DFT (PBEsol) gives a (11-20)-oriented surface of rhombohedral PTaC2 in #160 (12.1 Å slab) (remark: doubtful: the cells may differ in a second way, such as a distortion that only some of them made, so their differences needn't come from the stated change) an avg. NN distance r_NN of 1.862 Å and a separation of the closest pair of atoms of 1.742 Å.
DFT (r2SCAN) predicts that the (11-20) surface of GeSi2C2Sn in P3m1 (5.2 Å film) has an avg. NN distance r_NN of 1.951 Å, a vertical distance between the film's topmost and bottommost nuclei of 4.683 Å and a separation of the closest pair of atoms of 1.563 Å.